DFT-r2SCAN gives orthorhombic Ba$_2$Ru$_2$O$_7$ (space group Ima2, orthorhombic) an incompressibility of 139 GPa.
DFT-r2SCAN gives tetragonal KMn$_3$CuAs$_3$ (space group P4/nmm, tetragonal) an E$_{form}$ of -0.47 eV atom⁻¹.
DFT-r2SCAN predicts that orthorhombic Sr$_3$Al$_2$N$_4$ (space group Pnma, orthorhombic) has a magnetic moment of 0.00 μB per atom.
r2SCAN+rVV10 predicts that FeP3N6 (space group P1) has a magnetic moment of 0.00 μB per atom.